Simulation summary

Compound  Case  Method  Largest C-Si-Cl angle [degrees]
gaseous SiEt3Cl⁺  doublet, cation of: chlorotriethylsilane  ωB97X-D3(BJ)  114